| Formula | Space group | System | Functional | Result |
|---|---|---|---|---|
| Sc<sub>2</sub>AlSi | Amm2 | - | r2SCAN+rVV10 | shear elastic modulus 60 GPa; elastic modulus (E) 147 GPa |
| CoZr<sub>6</sub>Cl<sub>15</sub> | Im-3m | (100) slab | the study of adsorption in HSE06 (starting from r2SCAN+rVV10's structures) | ΔE<sub>ads</sub>(CO) at the HSE06 level -0.38 eV |
| CdNiSnO<sub>4</sub> | Imma | - | DFT-r2SCAN | crystal density 6.69 g/cm³; decomposition energy (negative if stable) 0 meV/atom; cohesive energy 4.39 eV atom⁻¹ |
| Y2CS | P63/mmc | - | DFT-r2SCAN | crystal density 4.79 g/cm³; decomposition energy (negative if stable) 28 meV/atom; cohesive energy 6.22 eV atom⁻¹ |
| Li<sub>8</sub>BiSb<sub>2</sub> | Immm | - | r2SCAN+rVV10 | B<sub>0</sub> 31 GPa |
| CdIn<sub>2</sub>Se<sub>2</sub>S<sub>2</sub> | F-43m | (311) slab | DFT-r2SCAN | surface energy 0.43 J m⁻² |
| Zr<sub>10</sub>In<sub>3</sub>Sb<sub>3</sub> | P-62m | - | DFT-r2SCAN | atomic volume 22.7 A^3/atom |
| Sr<sub>8</sub>Ga<sub>7</sub> | P2<sub>1</sub>3 | (110) slab | DFT-r2SCAN | surface energy 0.67 J m⁻² |
| Ca<sub>2</sub>Ag<sub>12</sub>Ga<sub>5</sub> | R-3m | (02-21) slab | DFT-r2SCAN | surface energy 0.91 J m⁻² |
| Sc3PN | Cmcm | (131) surface | r2SCAN+rVV10 | surface energy 1.52 J m⁻² |
| Mg(CH<sub>5</sub>N<sub>3</sub>)<sub>6</sub>(BH<sub>4</sub>)<sub>2</sub> | R-3 | - | G0W0 with the Bethe-Salpeter equation (from r2SCAN) | lowest zero-momentum exciton energy E<sub>X</sub> (G0W0/BSE) 6.59 eV; computed binding energy of the exciton associated with the optical gap 1.25 eV |
| Mg<sub>17</sub>InAl<sub>11</sub> | Cm | - | DFT-r2SCAN | B<sub>0</sub> 53 GPa |